Calculations on benzaldehyde adsorbed on Mo(110), with half a layer of O in threefold hollows (2×1) (associative (non-dissociative) adsorption at 0.89 nm⁻²) with rev-vdW-DF2 yield a shortest bond from adsorbate O to surface Mo of 2.10 Å.
Calculations on a single Ru adatom at an A step (with a square microfacet) of Pt(111) with transition-state theory on RPBE with PBEsol's prefactor (remark: the same calculation in r2SCAN+rVV10 missed its lab check on barriers; the adatom is metastable, as it's lower once it enters or rearranges the surface; the prefactor is assumed, and may be tenfold off) yield a rate per path of descending the step by exchange (25 °C) of 7.9e+09 s⁻¹, a rate per path of descending the step by exchange (100 °C) of 2.6e+10 s⁻¹ and a rate per path of descending the step by exchange (250 °C) of 1e+11 s⁻¹.